Crystal; Space group; Theory; Rigidity modulus [GPa]; Modulus of elasticity [GPa]; Poisson's ratio σ; ρ [g/cm³]; Hydrostatic bulk modulus [GPa]; Elastic anisotropy index Aᵁ
HfLaO6Sb; P312; DFT-r2SCAN; 57.2; 151; 0.32; 6.84; 132; 0.72
BiCaIn; Cmcm; r2SCAN+rVV10; 23.4; 58.7; 0.25; 6.27; 39.5; 0.20